r²SCAN+rVV10 predicts that tetragonal (P42/nmc) HfO2 with Ce on 6.25% of the cation sites (clamped to the polar phase's (001) plane at 0% biaxial strain, in its own lowest orientation, one quasi-random Hf30Ce2O64 cell) (remark: this method missed its lab check; functionals disagree widely) has a direction-averaged clamped-strain static permittivity of 86.3, a static κ normal to the film at fixed strain, in-plane fourfold axis of 121.8, a minimum principal value of the static relative permittivity tensor at fixed strain of 18.1, a middle principal static relative permittivity at fixed strain of 113.6 and a maximum principal value of the clamped static dielectric tensor (constant strain) of 127.2.
r²SCAN+rVV10 with PBEsol's Born charges and ε∞ gives the Ruddlesden–Popper (RP) compound Sr2TiO4 ((001) film clamped to the lattice of SrVO3, space group I4/mmm, the ideal Ruddlesden-Popper cell's axes a ≤ b, single domain at 0 K and fixed strain) (remark: this method missed its lab check) a mean zero-frequency dielectric permittivity ε(0) of 37.6, an out-of-plane static κ of 20.9, an a-axis static dielectric constant of 46.0, a b-axis static dielectric constant of 46.0 and a c-axis static κ of 20.9.
DFT (PBEsol) gives La/Ta co-substituted Pca2₁ HfO2 (La on 6.25% of cation sites, Ta on 6.25% of cation sites) ((001) layer biaxially strained by +2%, one Hf28La2Ta2O64 quasirandom cell, no configurational averaging) (remark: not checked against measurements) a direction-averaged clamped-strain static permittivity of 27.7, a static dielectric constant normal to the film at fixed strain of 27.2, a mean electronic dielectric constant of 5.18, a long-axis (a) static dielectric constant, strain-clamped of 22.9, a b-axis static k value at fixed strain of 33.0 and a static dielectric tensor component ε33 at fixed strain, with 3 along the polar axis c of 27.2.
r²SCAN+rVV10 predicts that Al-doped tetragonal (P42/nmc) Hf0.5Zr0.5O2 with Al on 6.25% of cation sites and compensating vacancies on 1.56% of O sites (on a (001) polar-phase template at -2% epitaxial strain, in its own energetically favored orientation, one Hf15Zr15Al2O63 quasirandom configuration) (remark: this method missed its lab check; functionals disagree widely) has a direction-averaged clamped-strain static permittivity of 39.2, a static κ normal to the film at fixed strain, in-plane fourfold axis of 54.3, a minimum principal value of the static relative permittivity tensor at fixed strain of 18.4, a middle principal static relative permittivity at fixed strain of 43.7 and a maximum principal value of the clamped static dielectric tensor (constant strain) of 55.5.
DFT-LDA predicts that Sr-doped m-HfO2 (P21/c), 3.12 cat% Sr, with 1.56% compensating O vacancies (on a (001) polar-phase template at +3% epitaxial strain, in its own energetically favored orientation, one Hf31SrO63 quasirandom configuration) (remark: not checked against measurements) has a direction-averaged clamped-strain static permittivity of 17.8, a low-frequency clamped dielectric constant normal to the film, long and twofold axes in-plane of 19.7, a mean electronic dielectric constant of 4.90, a minimum principal value of the static relative permittivity tensor at fixed strain of 15.2, a middle principal static relative permittivity at fixed strain of 18.6 and a maximum principal value of the clamped static dielectric tensor (constant strain) of 19.7.
DFT (PBEsol) predicts that Al-substituted HfO2 in the monoclinic P21/c structure (12.5% of cation sites, filled layer by layer in adjacent planes normal to the polar phase's c axis) with charge-balancing vacancies on 3.12% of the O sublattice (relaxed lattice, Hf28Al4O62 simulation cell) has a direction-averaged clamped-strain static permittivity of 17.8, a minimum principal value of the static relative permittivity tensor at fixed strain of 15.1, a middle principal static relative permittivity at fixed strain of 17.7 and a maximum principal value of the clamped static dielectric tensor (constant strain) of 20.4.
DFT (PBEsol) predicts that Zn-doped, O-deficient anatase TiO2 (1 Zn_Ti + 1 V_O in 16 f.u.) (lowest arrangement found, stress-free, space group Pm, the ideal anatase cell's axes a ≤ b, single domain at 0 K and fixed strain) (remark: the same calculation in r2SCAN+rVV10 missed its lab check; the cell is polar, so this may be a frozen ferroelectric's response) has a mean zero-frequency dielectric permittivity ε(0) of 49.0, an a-axis static dielectric constant of 55.7, a b-axis static dielectric constant of 65.6 and a c-axis static κ of 25.8.
DFT (r2SCAN) gives t-phase HfO2 (space group P42/nmc) with 6.25 cation% Ti (on a (111) polar-phase template at 0% epitaxial strain, in its own energetically favored orientation, one Hf30Ti2O64 quasirandom configuration) (remark: the same calculation in r2SCAN+rVV10 missed its lab check; the tetragonal cell is distorted, and is tetragonal only on average; functionals disagree widely) a direction-averaged clamped-strain static permittivity of 72.3, a static permittivity normal to the film at fixed strain, with its fourfold axis at about 55° to the film's normal of 41.1, a minimum principal value of the static relative permittivity tensor at fixed strain of 18.5, a middle principal static relative permittivity at fixed strain of 51.6 and a maximum principal value of the clamped static dielectric tensor (constant strain) of 146.8.
DFT-LDA gives La/Ta co-substituted Pca2₁ Hf0.5Zr0.5O2 (La on 6.25% of cation sites, Ta on 6.25% of cation sites) (fully relaxed, single Hf14Zr14La2Ta2O64 SQS) a direction-averaged clamped-strain static permittivity of 24.5, a long-axis (a) static dielectric constant, strain-clamped of 21.5, a b-axis static k value at fixed strain of 27.2 and a static dielectric tensor component ε33 at fixed strain, with 3 along the polar axis c of 24.9.
r²SCAN+rVV10 gives polar orthorhombic (Pca21) Hf0.5Zr0.5O2 with Al on 6.25% of the cation sites, Si on 3.12% of the cation sites and compensating vacancies on 1.56% of the O sites (stress-free, one quasi-random Zr15Hf14Al2SiO63 cell) (remark: the polar phase is strongly distorted) a direction-averaged clamped-strain static permittivity of 28.2, a long-axis (a) static dielectric constant, strain-clamped of 19.6, a b-axis static k value at fixed strain of 27.4 and a static dielectric tensor component ε33 at fixed strain, with 3 along the polar axis c of 37.5.
r²SCAN+rVV10 gives Ba-doped tetragonal (P42/nmc) HfO2 with Ba on 3.12% of cation sites and compensating vacancies on 1.56% of O sites (on a (001) polar-phase template at +1% epitaxial strain, in its own energetically favored orientation, one Hf31BaO63 quasirandom configuration) (remark: this method missed its lab check; the tetragonal cell is distorted, and is tetragonal only on average) a direction-averaged clamped-strain static permittivity of 33.2, a static κ normal to the film at fixed strain, in-plane fourfold axis of 37.1, a minimum principal value of the static relative permittivity tensor at fixed strain of 24.4, a middle principal static relative permittivity at fixed strain of 31.8 and a maximum principal value of the clamped static dielectric tensor (constant strain) of 43.3.
r²SCAN+rVV10 gives tetragonal (P42/nmc) HfO2 with Al on 6.25% of the cation sites, compensating vacancies on 1.56% of the O sites and uncompensated vacancies on 1.56% of the O sites (stress-free, one quasi-random Hf30Al2O62 cell) (remark: this method missed its lab check; the tetragonal cell is distorted, and is tetragonal only on average; the cell is held, and may deform if free) a direction-averaged clamped-strain static permittivity of 27.8, a minimum principal value of the static relative permittivity tensor at fixed strain of 20.3, a middle principal static relative permittivity at fixed strain of 29.8 and a maximum principal value of the clamped static dielectric tensor (constant strain) of 33.4.